Computed values

Calculations on InZnGeAs3 (Cm, monoclinic) with DFT (LDA) yield a density of states within about 0.2 eV of the Fermi level of 0.046 states/eV per atom.
With hybrid DFT (HSE06), we obtain for a neutral platinum-site vacancy in Al2Cu2PtRhTi2 (P-4m2, tetragonal) (32-site supercell, all Δμ = 0 relative to the elemental phases) (remark: doubtful: it includes the strain energy of another functional's geometry) a formation energy of 3.86 eV.
With rVV10, we obtain for a sheet of In3Ga3STe5 (Cm) (2 layers) (remark: doubtful) an ionization potential of 5.14 eV.
Calculations on a zinc-on-aluminum substitution in orthorhombic AlAgO2 (1 out of 8) with DFT-PBEsol yield a net spin moment of the cell of 0.971 μB and a largest spin moment on one atom of 0.106 μB.
Calculations on CrV8 (101) (I4/mmm, tetragonal) (5.6 Å thick) with DFT (r2SCAN) yield a density of states within about 0.2 eV of the Fermi level of 1.306 states/eV per atom.
With PBEsol+DMFT, we obtain for Ga4ZnMnO8 (F-43m, cubic) a calculated band gap of 3.26 eV.
With DFT-PBEsol, we obtain for PbCa2Br6 (P-31m, trigonal) (remark: doubtful) a mean electron effective mass of 0.69 electron masses.
With hybrid DFT (HSE06), we obtain for a cadmium-on-gallium substitution in BiGa2Au9 (P6/mmm, hexagonal) (1 out of 6) (remark: doubtful: it relaxed to a cell whose proportions differ from the given one's by over 8%) a substitution energy of 0.28 eV.
With DFT (r2SCAN), we obtain for a mercury-on-indium substitution in BiInAuNi3 (P3m1, trigonal) (1 out of 6) a lattice constant a of 4.448 Å, a lattice constant c of 5.453 Å, a mean distance from the doped site to its 11 nearest neighbours of 2.838 Å and a change in volume per atom of 0.046 %.
With DFT (r2SCAN), we obtain for GaAgCa2N (P2_1/m, monoclinic) a shortest distance between two atoms of 1.939 Å.
With rVV10, we obtain for a 2D form of AsSeCl (P6_3mc, hexagonal) (layer count 1) (remark: doubtful) an electron affinity of 5.66 eV.
Calculations on Ni3FeP2 (001) (C2/c, monoclinic) (10.3 Å thick) with DFT (r2SCAN) (remark: doubtful) yield a surface energy of 1.40 J/m².
With hybrid DFT (HSE06), we obtain for a (001)-oriented film of CuNiTe (approximately 12 Å thick, indexed in the ordered unit cell, with Ag on the outermost Cu sites) a calculated band gap of 0.00 eV.
Calculations on Sn2SrTe3 (110) (Pmc2_1, orthorhombic) (4.0 Å thick) with DFT-PBEsol yield a surface energy of 0.29 J/m².
Calculations on Sr6Te3S2Se (C2, monoclinic) with DFT (r2SCAN) yield a formation energy of -2.19 eV per atom.
With DFT (LDA), we obtain for a calcium-on-barium substitution (site 1 of 2) in W2Ba3O9 (R-3m, rhombohedral) (1 out of 12) a calculated widest gap near the Fermi level of 2.669 eV and a calculated gap between filled and empty levels of 2.669 eV.